First-principles data

Crystal & Symmetry & Case & Theory & Remark & Result \\
\hline
ordered Ba$_{1.5}$Sr$_{0.5}$YSbO$_6$ & R3 & holes & HSE06 + SOC & - & highest power factor over relaxation time (300 K) 27 ×10¹⁰ W/(m K² s); highest power factor over relaxation time (600 K) 35 ×10¹⁰ W/(m K² s); highest power factor over relaxation time (900 K) 39 ×10¹⁰ W/(m K² s) \\
ZnSb$_2$ & P2$_1$/c & electrons & HSE06 + SOC & - & highest power factor over relaxation time (with a coefficient of at least 100 microvolt per K, 300 K) 12 ×10¹⁰ W/(m K² s) \\
ordered ZnSe$_{0.2}$S$_{0.8}$ & I-4m2 & holes & r²SCAN + SOC & - & highest power factor over relaxation time (with a coefficient of at least 100 microvolt per K, 300 K) 8.6 ×10¹⁰ W/(m K² s) \\
Li$_2$SiO$_3$ & Cmc2$_1$ & holes & r²SCAN + SOC & - & highest power factor over relaxation time (300 K) 16 ×10¹⁰ W/(m K² s); highest power factor over relaxation time (600 K) 33 ×10¹⁰ W/(m K² s); highest power factor over relaxation time (900 K) 37 ×10¹⁰ W/(m K² s) \\
GaGeSe & R-3m & holes & HSE06 + SOC & - & highest power factor over relaxation time (with a coefficient of at least 100 microvolt per K, 600 K) 16 ×10¹⁰ W/(m K² s) \\
wurtzite InSb & - & holes & HSE06 + SOC & - & highest power factor over relaxation time (with a coefficient of at least 100 microvolt per K, 300 K) 2.9 ×10¹⁰ W/(m K² s) \\
Rb$_2$PtH$_4$ & P4$_2$/mnm & holes & r²SCAN + SOC & The holes are so heavy that they may hop rather than move in bands, which the calculation assumes & highest power factor over relaxation time (300 K) 4.0 ×10¹⁰ W/(m K² s); highest power factor over relaxation time (600 K) 2.9 ×10¹⁰ W/(m K² s); highest power factor over relaxation time (900 K) 2.1 ×10¹⁰ W/(m K² s) \\
SrMg$_2$WN$_4$ & Pmn2$_1$ & holes & r²SCAN + SOC & - & highest power factor over relaxation time (300 K) 21 ×10¹⁰ W/(m K² s); highest power factor over relaxation time (600 K) 38 ×10¹⁰ W/(m K² s); highest power factor over relaxation time (900 K) 42 ×10¹⁰ W/(m K² s) \\
GaPO$_3$S & P1 & electrons & r²SCAN + SOC & - & highest power factor over relaxation time (300 K) 2.9 ×10¹⁰ W/(m K² s); highest power factor over relaxation time (600 K) 8.0 ×10¹⁰ W/(m K² s); highest power factor over relaxation time (900 K) 14 ×10¹⁰ W/(m K² s) \\
Sb$_2$Se$_3$ & R-3c & holes & HSE06 + SOC & - & highest power factor over relaxation time (300 K) 4.1 ×10¹⁰ W/(m K² s); highest power factor over relaxation time (600 K) 9.9 ×10¹⁰ W/(m K² s); highest power factor over relaxation time (900 K) 14 ×10¹⁰ W/(m K² s) \\
ZnP4 & P41212 & electrons & r²SCAN + SOC & The undoped crystal's own electrons and holes change the coefficient by 10 μV/K or more up to 10¹⁸ per cm³ at 900 K, and the second set's often at heavier doping and lower temperature too. Those values hang on the gap, and on giving electrons and holes the same relaxation time. r2SCAN usually makes a gap too narrow. HSE06 gives these bands a gap of 1.55 eV & highest power factor over relaxation time (300 K) 12 ×10¹⁰ W/(m K² s); highest power factor over relaxation time (600 K) 35 ×10¹⁰ W/(m K² s); highest power factor over relaxation time (900 K) 59 ×10¹⁰ W/(m K² s) \\
BaSrNF & R3m & electrons & HSE06 + SOC & - & highest power factor over relaxation time (300 K) 12 ×10¹⁰ W/(m K² s); highest power factor over relaxation time (600 K) 37 ×10¹⁰ W/(m K² s); highest power factor over relaxation time (900 K) 68 ×10¹⁰ W/(m K² s) \\